First-principles data

When a defect pair of a Sc atom occupying a Ga lattice site and a native N interstitial in GaN (charge +1, spin 1, about Cs symmetry, nucleus: Sc with 6 N at 2.03 to 2.64 Å, part of the defect, 2.12 Å from the atom with the most spin) is calculated with hybrid DFT (HSE06) (remark: not checked against measurements), the eQV_zz/h at the ⁴⁵Sc nucleus is -41.3 MHz and the EFG asymmetry parameter η is 0.29.